DFT results

| Crystal | System | Functional | Remark | Relative energy ΔE referenced to 0.75 perovskite BaTiO3 and 0.25 perovskite BaZrO3 [meV per formula unit] |
|---|---|---|---|---|
| perovskite BaTiO3:Zr (2 Zr_Ti per 8 f.u.) | disorder modeled by one quasirandom supercell at zero stress | DFT-PBEsol | not checked against measurements | 21.0 |